{"formula": "B3 AlAs", "case": "silicon at the aluminum position neighboring a hydrogen interstitial defect, charge 0, atom: As with 3 Al at 2.46 Å and 1 Si at 2.84 Å, 2.8 Å from the defect", "xc": "PBEsol ΔSCF on r2SCAN geometries", "remark": "such values missed their lab check; one k-point can split like atoms by about 0.3 eV", "As 3d core-level shift relative to the perfect crystal [eV]": -0.34}
{"formula": "Al2O3/As-terminated In0.5Ga0.5As(001)", "case": "As atom (bonded to 3 As at 2.47 to 2.49 Å; 0.1 Å from the defect's centre; 8.4 Å into the In0.5Ga0.5As from the interface) at a Ga vacancy (charge +1; 8.4 Å into the In0.5Ga0.5As from the interface) in a stack", "xc": "HSE06 ΔSCF", "remark": "atoms' shifts narrowly missed their lab check; one small model of the interface; the alloy is an ordered stand-in; atoms move off their sites", "defect-induced shift in the As 3d binding energy of the same atom [eV]": 1.42}
{"formula": "CuAu-I ordered GaInAs2", "sg": "P-4m2", "case": "beryllium at the gallium position neighboring a hydrogen interstitial defect, In and Ga in alternate (001) planes (the real alloy is mostly random), charge 0, atom: As with 1 Be at 2.22 Å, 1 Ga at 2.46 Å and 2 In at 2.62 Å, 2.2 Å from the defect", "xc": "HSE06 ΔSCF on r2SCAN geometries", "remark": "such values missed their lab check; one k-point can split like atoms by about 0.3 eV", "As 3d core-level shift relative to the perfect crystal [eV]": -0.13}
{"formula": "ZB GaAs", "case": "tellurium at the arsenic position neighboring a hydrogen interstitial defect, charge 0, atom: As with 4 Ga at 2.43 to 2.46 Å, 3.0 Å from the defect", "xc": "HSE06 ΔSCF on r2SCAN geometries", "remark": "such values missed their lab check; one k-point can split like atoms by about 0.3 eV", "As 3d core-level shift relative to the perfect crystal [eV]": -0.15}
{"formula": "wurtzite GaN", "sg": "P63mc", "case": "arsenic at the nitrogen position neighboring a beryllium interstitial defect, charge +2, atom: As with 4 Ga at 2.26 to 2.28 Å and 1 Be at 2.90 Å, part of the defect", "xc": "r2SCAN ΔSCF", "remark": "such values missed their lab check", "ΔE_B(As 3d) relative to As_Ga (q = +2) [eV]": -4.24, "initial-state component of the As 3d XPS chemical shift, referenced to arsenic substituting for gallium in the +2 charge state [eV]": -4.28, "core-hole screening contribution to the As 3d binding-energy shift with respect to substitutional As_Ga with charge +2 [eV]": 0.04}